DFT results

Compound  Case  Theory  Remark  Result
diamond(001)-2×1, otherwise covered with H  reaction SiH3* → SiH2* + H* (decomposition of an adsorbed fragment; the group's H moves to a surface C atom that is bonded to its site) at the two atoms of one dimer (C-SiH3 and bare C), 1.01 nm² supercell  HSE06-D3(BJ)//r²SCAN+rVV10  not checked against measurements  ΔE_rxn -0.65 eV
reaction Al(iPr-amd)Cl* → AlCl* + iPr-amd* on Al/Cu-terminated η2-CuAl(001) (axes b < c < a)  iPr-amd: N,N'-diisopropylacetamidinate  RPBE//rev-vdW-DF2  this method puts whole depositions too far uphill  reaction energy for separately adsorbed reactants and products -0.02 eV
formation of cyclo[CCCH₂CH₂CH(O)CCHCH]* and H* from cyclo[CCCH₂CH₂CH(O)CCH₂CH]* on the Ir(100) facet  -  RPBE//rev-vdW-DF2  not checked against measurements  reaction energy for separately adsorbed reactants and products -0.13 eV
Ta(110) with 3.3 Cl per nm² on its terrace  etch step *TaOCl2 + *Cl → TaOCl3(g) (the Ta is an adatom, and takes Cl from the terrace), 1.23 nm² cell  rev-vdW-DF2//r²SCAN+rVV10  not checked against measurements  ΔE to the separated products 4.39 eV; reaction energy with the products still adsorbed 0.79 eV; E_des of the gaseous product 3.59 eV; reaction energy with the product kept adsorbed in its lowest-energy geometry found 0.49 eV; energy to desorb the gaseous product from its lowest-energy adsorbed form found 3.90 eV
reaction SiH₂I₂* → SiH₂I* + I* on Si-terminated C54-TiSi₂(111) precovered with 5.9 I per nm²  supercell area of 1.36 nm²  RPBE//rev-vdW-DF2  not checked against measurements; the surface itself rearranges; the layer has a lower arrangement that the search missed  reaction energy for separately adsorbed reactants and products 0.92 eV
otherwise clean Si(001)-2×1, with its top layer of Ge  reaction BCl* → B* + Cl* (decomposition of an adsorbed fragment; the group's Cl moves to a surface Ge atom that is two bonds from its site) bridging the two atoms of one dimer (Ge and Ge), 2.36 nm² cell  r²SCAN+rVV10  not checked against measurements; a state with two lone dangling bonds may have a lower, spin-polarized form; the reference surface isn't in its lowest form  ΔEr 0.94 eV
the reaction CH2CCHN* → CH2CCN* + H* on Al/Cu-terminated θ-CuAl2(101)  -  RPBE//rev-vdW-DF2  not checked against measurements; the surface itself rearranges  reaction energy for separately adsorbed reactants and products 0.37 eV
dissociation step *Ru(C₂H₅)Cl₃ → *RuCl₃ + *C₂H₅ on the (110) facet of RuAl terminated by both Al and Ru  -  r²SCAN+rVV10//rev-vdW-DF2  this method puts whole depositions too far uphill; the slab's lower magnetic state isn't used  reaction energy for separately adsorbed reactants and products 0.28 eV
reaction Si2H6* → 2 SiH3* on Si-terminated CoSi2(111) precovered with 2.7 (Cp) per nm²  supercell area of 1.49 nm²  optB88-vdW//rev-vdW-DF2  not checked against measurements; the search may have missed a lower arrangement of the layer  reaction energy for separately adsorbed reactants and products -1.08 eV
otherwise H-terminated 3C-SiC(001)-(2×1) surface  reaction H(g) + CH3* → CH4(g) (abstraction by a radical) at a surface Si atom, co-adsorbed H on an adjacent Si, slab supercell with 1.52 nm² surface area per side  HSE06-D3(BJ)//r²SCAN+rVV10  not checked against measurements  reaction energy ΔE, separated reactants → separated products -1.07 eV; ΔE_rxn from the separated reactants to the adsorbed products, prior to desorption -1.20 eV; product desorption energy 0.13 eV
loss of one H atom from adsorbed BH₂ to the Rh(100) surface, leaving BH* and H*  -  rev-vdW-DF2  not checked against measurements  reaction energy for separately adsorbed reactants and products -0.21 eV
amorphous-phase Ga₂O₃  reaction Ga-O + NH3 → Ga-NH2 + H-O of one molecule with one Ga-O bond, one bond chosen as representative, 1.84 Å long, coordination 4 O at the attacked Ga and 3 Ga at the leaving O, angles to the bond at that O 114° and 114°  rev-vdW-DF2 on r²SCAN+rVV10 geometries  the same calculation in r2SCAN+rVV10 missed its lab check on reaction energies; a learned potential made the glass; other bonds change too; the search is unsure in glasses with a metal; the attacked bond doesn't fully break; includes a lasting rearrangement of the glass  energy of reaction from the separated gas molecule and glass, negative when energetically favored 0.98 eV
surface reaction CCHCHCHC(ads) → CCHCHCC(ads) + H(ads) on IrAl(110) (Al/Ir termination, Al precoverage 15.6 nm⁻²)  supercell area of 1.02 nm²  rev-vdW-DF2  not checked against measurements; the surface itself rearranges  reaction energy for separately adsorbed reactants and products 0.75 eV
silicon-rich a-SiN:H ([H] = 13 at.%, cell composition Si₅₂N₅₆H₁₆)  reaction Si-Si + HCl → Si-Cl + H-Si of one molecule with one Si-Si bond, at one 2.43 Å bond picked for a low transition state, with the attacked Si bonded to 1 H, 2 N and 1 Si, and the leaving Si to 3 N and 1 Si at angles of 91°, 98° and 145° to the bond  r²SCAN on r²SCAN+rVV10 geometries  the same calculation in r2SCAN+rVV10 missed its lab check on reaction energies; the glass is a bond-switching model  energy of reaction from the separated gas molecule and glass, negative when energetically favored 0.01 eV
bare (1̄11) surface of monoclinic HfO₂  reaction Zr(NMe2)4 → Zr(NMe2)3* + NMe2* (dissociative adsorption), 1.31 nm² supercell  HSE06-D3(BJ)//r²SCAN+rVV10  not checked against measurements; other bonds change too  ΔE_rxn from the separated reactants to the product -3.47 eV
SiH₃F(ads) → SiH₂F(ads) + H(ads) on NiSi(010) (Ni/Si termination, b < a < c)  -  rev-vdW-DF2  not checked against measurements; a bond is so stretched that an adsorbate may be little more than its pieces  reaction energy for separately adsorbed reactants and products -0.61 eV